Calculated properties

alpha-Al2O3 (space group R-3c, no. 167), Cl–H defect pair (Cl_O–H_i), charge +1, spin 1/2, about C1 symmetry, nucleus: Cl with 4 Al at 2.14 to 2.26 Å, part of the defect, 3.64 Å from the atom with the most spin by DD-PBE0 on HSE06 geometries (remark: this charge is never the stable one) => eQV_zz/h for ³⁵Cl 13.6 MHz, Voronoi spin population of the atom 0.000 electrons